DFT results

Y2In2AlN5 (space group R-3m), +4.5% shear strain between [0001] and [11-20] by DFT-PBEsol => lowest zone-center optical phonon frequency (negative if imaginary) 73.76 cm-1, mean clamped-ion dielectric constant 8.928, direction-averaged n(0) 2.988
Cs2 O2 Zn1 (space group I4/mmm) by DFT-r2SCAN => isotropic average of the lattice thermal conductivity tensor at 300 K 1.112 W/m·K, phonon thermal conductivity κph in the plane normal to c at 300 K 1.003 W/m·K, lattice thermal conductivity parallel to c (300 K) 1.331 W/m·K, average lattice thermal conductivity of the isotopically pure crystal at 300 K 1.113 W/m·K
Ni2 Ti1 (space group Fd-3m) by EAM (force field) => maximum zone-centre vibrational frequency of the computational cell 404.4 cm-1
SrAu3Ag2 (space group P6/mmm) by DFT-HSE06 => computed VBM–CBM gap 0.00 eV
Ag1 Mn2 Te4 Tl1 (space group I-42m) by HISS => mean atomic volume 33.6 Å3/atom
C1 N2 O1 Sr2 (space group R-3m) by r²SCAN50 => computed minimum vertical band gap 7.936 eV
C1 Mo1 Ti2 (space group C2/m), constrained to the Ti2NbC lattice by MS-B86bl => average DOS within approximately ±0.2 eV of the Fermi level 0.991 states/eV per atom, Fermi velocity averaged over the Fermi surface 2.789 10⁵ m/s
Pd3 W1 (space group I4/mmm), under uniaxial strain of +2% in the [110] direction, other dimensions fixed by PET-OMAD-S (machine-learned potential) => strain energy per atom 6.869 meV atom⁻¹, uniaxial normal stress (compression negative) 7.212 GPa
F6 Na2 Te1 (space group P-31m) by TASK => computed VBM–CBM gap 5.58 eV
Cu1 P1 Pd1 (space group P4/nmm) by MACE-MPA-0 (machine-learned potential) => lowest zone-center optical phonon frequency (negative if imaginary) 55.89 cm-1
Ca1 In2 Se4 (space group I422) by optB88-vdW => electron effective mass m* 0.20 m0
Zr3N2 (space group R3m) by DFT-HSE06 (remark: doubtful: it includes the strain energy of another functional's geometry) => ΔHf -1.45 eV/atom
Al1 Pt1 (space group P4/mmm) by DFT-HSE06 => average DOS within approximately ±0.4 eV of the Fermi level 0.272 states/eV per atom, maximum zone-centre vibrational frequency of the computational cell 278.3 cm-1
C3 Nb2 Si3 W4 (space group P3m1) by DFT-r2SCAN => ΔHf -0.13 eV/atom
ordered Ga0.4Al0.6As (space group I-4m2) by DFT-PBEsol => lowest zone-center optical phonon frequency (negative if imaginary) 59.84 cm-1, isotropic average of the lattice thermal conductivity tensor at 300 K 31.81 W/m·K, phonon thermal conductivity κph in the plane normal to c at 300 K 36.87 W/m·K, average lattice thermal conductivity of the isotopically pure crystal at 300 K 32.12 W/m·K
Nb1 W2 (space group Cmmm), constrained to the W2Re lattice by PET-OMat-S (machine-learned potential) => lowest zone-center optical phonon frequency (negative if imaginary) 130.3 cm-1
CsRbHfCl4Br2 (space group I-4m2) by SevenNet-l3i5 (machine-learned potential) (remark: doubtful: the cell and its end members may not have kept one structure) => Rb2HfCl4Br2–Cs2HfCl4Br2 mixing energy (I4/mmm endmembers as reference) 1.656 meV atom⁻¹
K2 Li1 Na1 Se1 Te1 (space group I212121) by DFT-PBEsol => low-frequency dielectric constant 10.7
Ga1 Ti3 (space group Pm-3n) by DFT-PBEsol => resistivity ρ at 300 K 67.5 uOhm cm
Br1 Cl2 K1 (space group R-3m) by vdW-DF2 (remark: doubtful: it relaxed to a cell whose proportions differ from the given one's by over 8%) => computed minimum vertical band gap 1.942 eV
L12 Ni3Si by HISS => lowest zone-center optical phonon frequency (negative if imaginary) 205.1 cm-1
Mg1 Te1 (space group Fm-3m), biaxially strained by +1% in the (001) plane by DFT (LDA) => strain energy per atom 1.568 meV atom⁻¹, average in-plane stress (σxx + σyy)/2 (tensile > 0) 1.126 GPa
Mo4 Re2 Ta1 Ti1 (space group R-3m) by DFT-PBEsol => average DOS within approximately ±0.2 eV of the Fermi level 0.434 states/eV per atom, G_Hill 130.6 GPa, Young's modulus (Voigt–Reuss–Hill average) 339.0 GPa, c11 447.4 GPa, c12 188.6 GPa, c13 203.3 GPa
wurtzite ZnS, biaxially strained by -1% in the (10-10) plane by Stillinger-Weber (force field) => strain energy per atom 1.285 meV atom⁻¹, average in-plane stress (σxx + σyy)/2 (tensile > 0) -1.070 GPa
Al1 In3 P2 Sb2 (space group Cm) by PET-OMAD-S (machine-learned potential) => bulk modulus B0 54 GPa
tetragonal BaO2, ε_[001] = -0.75%, uniaxial by r²SCAN+D3(BJ)-ATM => low-frequency dielectric constant 13.5; vs measured: unstrained BaO2 (I4/mmm): static permittivity = 10.7 (298 K, at 2 MHz)
Mg3 S2 Se2 Te2 Zn3 (space group P1) by DFT (LDA) => mean atomic volume 24.5 Å3/atom
Be1 O2 (space group Pa-3) by DFT-PBEsol (remark: without LO-TO splitting) => highest phonon wavenumber at q = 0 (without LO–TO splitting) 941 cm-1
As1 I2 O4 Pb2 Sb1 (space group Amm2) by DFT-r2SCAN (remark: doubtful: two programs disagree under PBEsol) => electron effective mass m* 0.37 m0
Ag1 H6 Rh1 Tl2 (space group P-3m1) by DFT-HSE06 => computed minimum vertical band gap 2.440 eV
Sn3Si5GeC3 (space group Cm) by SevenNet-l3i5 (machine-learned potential) => mean atomic volume 18.0 Å3/atom
CSi7 (space group Pmm2) by PET-OMat-S (machine-learned potential) => mean atomic volume 17.5 Å3/atom